Simulation summary

With ωB97X-D3(BJ), we obtain for the gas-phase protolysis Pt(CH3)3Cp + HI → Pt(CH3)2CpI + CH4 a Pt-I distance (new bond in the first product) of 2.58 Å, a Pt-I Mayer bond order (new bond in the first product) of 0.82, a Hirshfeld charge on the Pt in the first product of 0.45 e, a H-C distance (new bond in the second product) of 1.10 Å and a H-C Mayer bond order (new bond in the second product) of 1.00.